First-principles data

r2SCAN predicts that an O atom (bonded to 2 In and 1 Zn; 3.38 Å from the defect) at an O vacancy holding one H (charge +1; as H on metal; the missing O was bonded to 2 Ga and 1 Zn; nearest metals Zn at 2.0 Å, Ga at 2.5 Å, Ga at 3.3 Å, In at 3.6 Å and In at 3.7 Å) in amorphous InGaZnO4 of low density (4.75 g/cm³) (remark: not checked against measurements; a learned potential made the glass; includes a lasting rearrangement of the glass; without the cell's charged background, about 0.2 eV higher per unit of positive charge; with the core hole its sign may differ) has an O 1s binding energy shift without final-state effects, relative to the O average in the defect-free film of 0.07 eV and an initial-state chemical shift of the O 1s XPS binding energy from the same atom's defect-free value of -0.19 eV.